Formula, Symmetry, System, Functional, Remark, Result
gas-phase reaction [TiCl4]2 → 2 TiCl4, -, -, PBE0-D3(BJ), not checked against measurements; the dimer is a loose pair, heat of dissociation at 298 K 13.0 kJ mol⁻¹; entropy of reaction at 298 K and 1 bar 128 J/(mol K)
[SiF(OH)₃] species in an aqueous medium, -, "tetrahedral shape, 2S + 1 = 1", ωB97M-V/SMD//B3LYP-D4 with no outer waters, -, IAO charge on Si 2.03 e; F ligand charge (IAO) -0.59 e; IAO group charge averaged over the hydroxide ligands -0.48 e; partial charge on the most positive H atom from intrinsic atomic orbital analysis 0.435 e
gaseous RhCl2(OH), -, name: dichloro(hydroxo)rhodium, r2SCAN-D4//ωB97X-D3(BJ), a ground state's spin is unsure, "singlet–triplet splitting ΔEST (triplet minus singlet, no ZPE) -0.03 eV"
"O-substituted TiN(100) (8.4 N per nm² replaced, starting from the bare surface)", -, lateral cell area of 0.71 nm², r2SCAN+rVV10, from a provisional projection, "ICOHP_avg,before of retained Ti–N back bonds for surface Ti that ends up bonded to 3 added O -3.70 eV; mean ICOHP of remaining titanium–nitrogen back bonds after the modification at surface Ti attached to 3 added O -3.98 eV"
bare rutile SnO2(110), -, "ordered monolayer of the thiol C12H26S (R-SH → RS* + H*, R = dodecyl, H* on a surface anion), 2.33 molecules/nm², 1 per cell", rev-vdW-DF2, not checked against measurements; sensitive to the slab's thickness, "average reaction energy per adsorbate (uncoated surface and gas as reference, negative = favourable) -2.87 eV; area-normalized reaction energy with respect to the uncoated substrate and the vapor (negative values favorable) -6.7 eV/nm²"
amorphous In-Ga-O with In:Ga = 1:1, -, "Ga atom (bonded to 5 O at 1.87 to 2.00 Å), pristine, quenched model 2", HSE06 on r2SCAN geometries, such values missed their lab check; a learned potential made the glass, C_Q (e²qQ/h) of ⁷¹Ga 31.0 MHz
α-Al2O3, R-3c, "Zn on Al's site next to a vacancy of O, charge +1, atom: Al with 5 O at 1.79 to 1.94 Å, 2.1 Å from the defect", r2SCAN meta-GGA, -, Al Bader charge q (ground state) 2.49 e; shift in the QTAIM atomic charge of Al from its value in the defect-free crystal -0.03 e
transition state of the gas-phase reaction WCl5 + cyclo[NHSiH2NHSiH2] → W(cyclo[NSiH2NHSiH2])Cl4 + HCl, -, doublet path; second reactant: a molecular model of a silazane ring of two Si; surface modeled: silicon nitride, ωB97X-D3(BJ), -, abs(ν_imag) 757 1/cm; q_Hirshfeld (first reactant fragment) -0.04 e; fragment spin population of reactant 1 0.99
reaction H₂CS⁺(g) → CH₂(g) + S⁺(g), -, -, ωB97M-V//ωB97X-D3(BJ), not checked against measurements, ΔE of dissociation at 0 K 6.79 eV
a single Co adatom on Ru(0001) with Sn in a quarter of its top layer, -, -, transition-state theory on PBEsol, not checked against measurements; the added element's arrangement is assumed, hop frequency per pathway in the easiest direction at 25 °C 0.0082 s⁻¹; hop frequency per pathway in the easiest direction at 100 °C 6.9 s⁻¹; hop frequency per pathway in the easiest direction at 250 °C 15000 s⁻¹; hop frequency per pathway in the easiest direction at 400 °C 1e+06 s⁻¹
bare (001) surface of the monoclinic polymorph of WO₃, -, "ordered monolayer of the amine C4H11N (R-NH2 → RNH2*, R = butyl)", optB88-vdW on rev-vdW-DF2 geometries, this kind of calculation missed its lab check, grafting density that minimizes the energy per molecule (candidates 1.84 and 3.69) 3.69 molecules/nm²
reaction Mo(acac)* + O* → Mo* + CH3C(O)2CHC(CH3)O* on Mo(110), -, acac: acetylacetonate, r2SCAN+rVV10//rev-vdW-DF2, this method puts whole depositions too far uphill, "reaction energy relative to isolated adsorbed species, without coadsorbate interactions 1.12 eV"
a-InGaZnO₄ at a low density of 4.75 g/cm³, -, "O atom (neighbours Ga at 1.96 Å (which has 4 O), In at 2.19 Å (5 O), In at 2.21 Å (5 O), In at 2.25 Å (5 O); 2.71 Å from the defect) at an O vacancy (charge +2; the missing O was bonded to 2 In, 1 Ga and 1 Zn; nearest metals Ga at 2.1 Å, In at 2.2 Å, In at 2.7 Å, Zn at 2.9 Å and Ga at 3.1 Å)", HSE06 ΔSCF on r2SCAN geometries, "not checked against measurements; a learned potential made the glass; includes a lasting rearrangement of the glass; without the cell's charged background, about 0.2 eV higher per unit of positive charge", XPS chemical shift ΔEb of the O 1s level relative to its mean in the defect-free film 1.23 eV
dimerized Si(100) (2×1) with one Si-H bond on every dimer atom vs. a-SiO₂ with [OH] = 4.1 nm⁻², -, "initial uptake of MoO2Br2 with no inhibitor, precursor gas at 10 Pa", transition-state theory on rev-vdW-DF2//r2SCAN+rVV10 (no better than guessing on published processes), "this method missed its lab check on sticking probabilities; first steps on ideal surfaces, not a film's selectivity; one patch of a glass that a learned potential made; the limits are for a further step that takes 1 s or no time; the slab has a lower form; this approach missed its lab check on selectivity", lower-limit uptake-rate ratio of hydrogen-passivated silicon to SiO₂ at 250 °C (log10 scale) -6.6; lower-limit uptake-rate ratio of hydrogen-passivated silicon to SiO₂ at 400 °C (log10 scale) -5.9; lower-limit uptake-rate ratio of hydrogen-passivated silicon to SiO₂ at 550 °C (log10 scale) -7.0; upper limit at 250 °C of log10(uptake rate on H-terminated Si / uptake rate on SiO₂) -2.0; upper limit at 400 °C of log10(uptake rate on H-terminated Si / uptake rate on SiO₂) -1.4; upper limit at 550 °C of log10(uptake rate on H-terminated Si / uptake rate on SiO₂) -1.1
a free-standing (100) film of 5 cation layers cut from tetragonal (P42/nmc) HfO2, -, "indexed on a 3.6 × 3.6 × 5.2 Å cell, bare", HSE06 on r2SCAN+rVV10 geometries, not checked against measurements; the k-mesh can miss a band edge, ionization energy averaged over both surfaces 6.07 eV; electron affinity χ (two-surface average) 1.43 eV; calculated bandgap (counting any surface states) 4.63 eV
nitrogen incorporated in place of oxygen in the amorphous Ga₂O₃ network, -, "O site originally coordinated by three Ga atoms at 1.81, 1.87 and 1.92 Å", HSE06 (relaxed in HSE06), "a learned potential made the glass; not checked against measurements, and a related check on crystals missed; one site in one model", correlation energy U including structural relaxation -0.06 eV